Computed values

trigonal GaB2Al3N6 (space group No. 157) | PBEsol | conduction-band effective mass: 0.44 mₑ
monoclinic BiSbS3 (space group No. 11) | r2SCAN | conduction-band effective mass: 0.22 mₑ
monoclinic CdMgCl4 (space group No. 12), sheet, 1 layer thick | PBE+D3(BJ) | conduction-band effective mass: 0.48 mₑ
monoclinic SnGeSeTe (space group No. 6) | r2SCAN+rVV10 | conduction-band effective mass: 0.24 mₑ
rhombohedral ZnCdC2O6 (space group No. 148) | PBEsol | conduction-band effective mass: 0.71 mₑ
Ga2AlIn3P4As2 (space group Cm) | PBE+D3(BJ) | conduction-band effective mass: 0.07 mₑ
rhombohedral InGaScAlO6 (space group No. 146) | PBE | conduction-band effective mass: 0.32 mₑ
triclinic Sn3Se2S4 (space group No. 2) | PBE+D3(BJ) | conduction-band effective mass: 0.35 mₑ
Cs2PdCl6 (space group Fm-3m) | LDA | conduction-band effective mass: 0.63 mₑ
monoclinic Bi4S5Te (space group No. 12) | PBE+D3 | conduction-band effective mass: 0.19 mₑ
trigonal RbK2AgCr2O8 (space group No. 164) | PBE (remark: doubtful) | conduction-band effective mass: 3.11 mₑ
monoclinic BiSb3Te6 (space group No. 8), sheet, 1 layer thick | PBE+D3(BJ) | conduction-band effective mass: 0.10 mₑ